Calculated properties

We ran RPBE ΔSCF on r2SCAN+rVV10 geometries on a Cl atom (in Cl3Ti; bonded to Ti) of reacted TiCl4 (split into Cl3Ti (on O and Ru) and Cl (on Ru)) on Ru(0001), with a quarter layer of O in hcp hollows (2×2) (coverage 0.99 per nm²) (remark: its lab check passed, but had no case like this; other products may be lower) and found that its Fermi-referenced Cl 2p3/2 XPS binding energy calibrated to a single measured peak is 198.14 eV.
We ran r2SCAN ΔSCF on r2SCAN+rVV10 geometries on a Cl atom (bonded to Hf; Cl-Hf 2.32 Å; one of 2 alike) of intact adsorbed HfCl4 on CH3-functionalized a-SiO2 with 4.1 Si-CH3 sites per nm² (adsorbate coverage of 0.69 per nm²) (remark: its lab check passed, but had no case like this; one small patch, and a learned potential made the glass; at best metastable, as a reacted form is lower) and found that its E_B(Cl 2p3/2) (adsorbate-free surface E_vac = 0, calibrated to one experimental line) is 203.67 eV.
We ran PBEsol ΔSCF on r2SCAN+rVV10 geometries on a Cl atom (bonded to B) of intact adsorbed BCl3 on amorphous Al2O3 with 7.2 F per nm² (coverage 0.90 per nm²) (remark: its lab check passed, but had no case like this; one small patch, and a learned potential made the glass; the surface is metastable, as it has a lower form; partly dissociated, with a bond stretched by over 18%; at best metastable, as a reacted form is lower; a bond of the surface opens) and found that its E_B(Cl 2p3/2) (adsorbate-free surface E_vac = 0, calibrated to one experimental line) is 205.56 eV.